First-principles data

With transition-state theory on HSE06-D3(BJ)//r²SCAN+rVV10 with a ωB97M-V cluster correction, we obtain for the etch step (*O)3SiF + CF4(g) → (*O)2SiF2 + *OCF3 (CF4 breaking the Si-O back bond) on amorphous SiO<sub>2</sub> slab terminated with OH at an areal density of 4.1 nm⁻² (Si center, neighbors before reaction F (1.56 Å), O (1.61 Å), O (1.62 Å) and O (1.63 Å), scission of the 1.63 Å bond, 1.45 nm² cell) (remark: r2SCAN+rVV10 missed its lab check on barriers; one patch of a glass that a learned potential made; one site of one small amorphous model; the surface is metastable, as it has a lower form) a log10(r/s⁻¹) for barrier crossing per vacant site from the gas at 1 Torr and 25 °C of -43.9, a log10(r/s⁻¹) for barrier crossing per vacant site from the gas at 1 Torr and 250 °C of -24.1, a log10(r/s⁻¹) for barrier crossing per vacant site from the gas at 1 Torr and 600 °C of -13.3, a log10 of the rate constant in s⁻¹ for reaction from the adsorbed state at 25 °C of -41.9, a log10 of the rate constant in s⁻¹ for reaction from the adsorbed state at 250 °C of -18.8 and a log10 of the rate constant in s⁻¹ for reaction from the adsorbed state at 600 °C of -6.5. Calculations on the gas-phase abstraction WH2Cp2 + NH2 → WHCp2 + NH3 with transition-state theory with Eckart tunneling on ωB97M-V//ωB97X-D3(BJ) (remark: not checked against measurements; overstated, as the saddle lies below the reactants; strong spin-orbit coupling is left out) yield a decadic logarithm of the fraction of reactive collisions in the infinite-pressure limit at 100 °C of -2.6, a decadic logarithm of the fraction of reactive collisions in the infinite-pressure limit at 200 °C of -2.7, a decadic logarithm of the fraction of reactive collisions in the infinite-pressure limit at 300 °C of -2.7 and a decadic logarithm of the fraction of reactive collisions in the infinite-pressure limit at 400 °C of -2.8. Calculations on a 5-layer stack of WS2 in AbA CaC AbA CaC AcA stacking (sites lettered from the bottom, anions in capitals) with optB86b-vdW (remark: not checked against measurements) yield a vertical distance between the adjacent surface atomic planes of layers 1 and 2, counted from the bottom of 3.068 Å, a vertical distance between the adjacent surface atomic planes of layers 2 and 3, counted from the bottom of 3.066 Å, a vertical distance between the adjacent surface atomic planes of layers 3 and 4, counted from the bottom of 3.066 Å and a vertical distance between the adjacent surface atomic planes of layers 4 and 5, counted from the bottom of 3.076 Å. With r²SCAN ΔSCF, we obtain for an O atom (neighbours Ga at 1.85 Å (which has 4 O), Ga at 1.91 Å (4 O), In at 2.29 Å (5 O); 1.82 Å from the defect) at an O vacancy (charge +2; the missing O was bonded to 1 In, 2 Ga and 1 Zn; nearest metals Ga at 1.9 Å, Ga at 2.2 Å, Zn at 2.3 Å, In at 2.7 Å and Ga at 3.0 Å) in In-Ga-Zn oxide (amorphous, 2:3:1 metal atomic ratio) (remark: not checked against measurements; a learned potential made the glass; without the cell's charged background, about 0.2 eV higher per unit of positive charge) a ΔBE(O 1s) relative to the O mean in the defect-free film of 0.78 eV. With B2GP-PLYP-D3(BJ)//ωB97X-D3(BJ), we obtain for gaseous HfO2 (name: hafnium dioxide) (remark: not checked against measurements) a vertical ionization potential of 9.40 eV, a VEA of 1.97 eV, an electron affinity E(optimized neutral) − E(optimized anion) of 2.05 eV and a VDE of the anion of 2.12 eV. Calculations on the 12 Ga atoms in gallium zinc oxide (amorphous, 1 Ga per 5 Zn) (pristine structure from quench run 2) with r²SCAN with semicore states (remark: such values missed their lab check; a learned potential made the glass) yield a mean absolute ⁷¹Ga quadrupolar coupling constant C_Q over all sites of 19.6 MHz. With optB88-vdW on rev-vdW-DF2 geometries, we obtain for an ordered monolayer of the silanetriol C18H40O3Si (O-H* + R-Si(OH)3 → O-Si(OH)2R* + H2O, R = octadecyl) on β-Si<sub>3</sub>N<sub>4</sub>(0001) substrate with 6.0 OH sites/nm² and 6.0 NH sites/nm² (molecules packed at 2 per nm², 1 to a cell) (remark: not checked against measurements; the silanes aren't cross-linked) a reaction energy per molecule relative to the uncoated surface and gas-phase molecules (negative = favorable) of -2.74 eV. Calculations on interstitial P in ferroelectric LiNbO3 (R3c) with r²SCAN with HSE06 band edges + a polaron self-interaction correction (remark: a lower state may be missing; the host's gap is unsure) yield a (3+/2+) charge transition level above the VBM of 4.28 eV and a (3+/2+) charge transition level below the CBM of 0.75 eV.